DFT results

Formula & System & Method & Effective coordination number of Gd & Mean bond length of Gd [Å] & Effective coordination number of Hf & Mean bond length of Hf [Å] & Effective coordination number of O & Mean bond length of O [Å] \\
\hline
Gd:HfO2 in the antipolar Pbca phase, 6.25 cation% Gd, with compensating V_O on 1.56% of O sites & +3% biaxial strain relative to the polar phase's (001) plane, lowest-energy orientation for this phase, one Hf30Gd2O63 SQS cell & r²SCAN+rVV10 & 6.9 & 2.342 & 6.6 & 2.147 & 3.3 & 2.151 \\